First-principles data

β-gallium sesquioxide, Li–Fe defect pair (Liᵢ–Fe_Ga), charge +1, spin 5/2, on the Ga site with 6 O at a mean 2.00 Å, about C1 symmetry, nucleus: Li with 4 O at 1.74 to 2.23 Å and 3 Ga at 2.31 to 2.60 Å, part of the defect, 3.68 Å from the atom with the most spin by r2SCAN on HSE06 geometries -> isotropic ⁷Li hyperfine coupling a 1.14 MHz, axial ⁷Li hyperfine coupling b (A∥ = a + 2b) 0.68 MHz, quadrupole coupling eQVzz/h of ⁷Li -0.42 MHz, net spin on the atom (in its Voronoi cell) 0.007 electrons
In-Ga-Zn oxide (amorphous, 1:1:4 metal atomic ratio), O atom (bonded to 1 In, 1 Ga and 2 Zn at 1.87 to 2.14 Å) (the lower in coupling of 2 such), defect-free quenched configuration #5 by r²SCAN (remark: such values missed their lab check; a learned potential made the glass) -> quadrupole coupling C_Q of ¹⁷O -2.55 MHz, field-gradient asymmetry η 0.80
the reaction Si2H6* → SiH3SiH2* + H* on Mo(110) precovered with 2.3 acac per nm², 1.75 nm² cell, acac: acetylacetonate by r2SCAN+rVV10//rev-vdW-DF2 (remark: the same calculation in rev-vdW-DF2 missed its lab check on clean surfaces' barriers; an adsorbed state may be short-lived; the layer has a lower arrangement that the search missed; further bonds break past the saddle; the top lies below the separated reactants or products) -> reverse activation barrier from the separately adsorbed products 1.45 eV
clean anatase TiO₂(101), O atom (bonded to H and C, and to Ti of the surface) of intact adsorbed EtOH, at a coverage of 0.86/nm² by r2SCAN+rVV10 -> bond length O-H 0.97 Å, bond length O-C 1.45 Å, bond length O-Ti (to the surface) 2.21 Å, height above the adsorbate-free surface's top heavy atom 1.2 Å